DFT results

orthorhombic Cu5Ge (Cmmm, orthorhombic)
functional: DFT-PBEsol
density of states within about 0.2 eV of the Fermi level: 0.303 states/eV per atom
shear modulus (Hill average): 51.28 GPa
Young's modulus (Hill average): 138.7 GPa
Poisson's ratio (Hill average): 0.352
longitudinal speed of sound in a polycrystal: 4.972 km/s
transverse speed of sound in a polycrystal: 2.376 km/s